First-principles data

| compound | symmetry | functional | result | expt. |
|---|---|---|---|---|
| Rb2PtTe2 | Immm | r2SCANh | theoretical least direct gap 2.24 eV; theoretical band gap with spin-orbit coupling 1.69 eV; density 5.86 g/cm³; energy above competing phases -56 meV/atom | - |
| Mg2Si | Fm-3m | HSE06 | theoretical least direct gap 2.54 eV | smallest direct gap 2.17 eV |
| sodium hexafluorophosphate | Fm3̄m | HSE06 | theoretical least direct gap 9.89 eV | - |
| KLi₂Sb | Fm3̄m | HSE06 | theoretical least direct gap 2.38 eV | - |
| ScAl₂F₉ | P3̄m1 | HSE06 | theoretical least direct gap 9.36 eV | - |
| CaAl₂As₂O₇ | R32 | HSE06 | theoretical least direct gap 5.66 eV | - |
| YFeH4 | Cmcm | HSE06 | theoretical least direct gap 0.62 eV | - |
| CsTe₄ | Pbcm | HSE06 | theoretical least direct gap 1.12 eV; theoretical band gap with spin-orbit coupling 0.91 eV | - |
| potassium ferrite | Immm | r2SCAN+U | theoretical least direct gap 3.05 eV | - |
| Li₂MnB₅O₁₀ | P2₁/c | r2SCAN+U | theoretical least direct gap 2.43 eV | - |
| CaNbF₆ | R3̄m | HSE06 | theoretical least direct gap 2.36 eV | - |
| V3O5 | P2/c | HSE06 | theoretical least direct gap 2.03 eV; density 4.73 g/cm³; energy above competing phases -14 meV/atom | optical gap 0.62 eV (monoclinic, low-temperature, below the 430 K transition, optical data), density 4.73 g/cm³ |
| AgCu₂PS₄ | Pmn2₁ | HSE06 | theoretical least direct gap 2.60 eV; theoretical band gap with spin-orbit coupling 2.42 eV | - |
| AlAsO3 | R-3 | HSE06 | theoretical least direct gap 5.86 eV | - |
| lithium antimonate | R3̄ | r2SCAN | theoretical least direct gap 4.00 eV | - |
| RbCO₂F | P2₁/c | HSE06 | theoretical least direct gap 7.24 eV | - |
| MgMnTi₂O₆ | R3̄ | r2SCAN+U | theoretical least direct gap 2.67 eV | - |
| P₂TeS₂ | C2/m | HSE06 | theoretical least direct gap 1.56 eV | - |
| K₂LiInAs₂ | Cmce | HSE06 | theoretical least direct gap 1.45 eV | - |
| Ag₃P₁₁ | Cm | HSE06 | theoretical least direct gap 1.86 eV; theoretical band gap with spin-orbit coupling 1.44 eV | - |
| Na₂MnO₃ | C2/m | HSE06 | theoretical least direct gap 3.94 eV; density 4.01 g/cm³; energy above competing phases -24 meV/atom | - |
| monoclinic indium germanate | - | r2SCANh | theoretical least direct gap 3.72 eV; density 5.72 g/cm³; energy above competing phases -9 meV/atom | band gap 4.43 eV |
| PaV₃O₆ | R3 | HSE06 | theoretical least direct gap 1.23 eV | - |
| (C₄H₄N₂)(C₂I₂) | P1̄ | HSE06 | theoretical least direct gap 3.51 eV | - |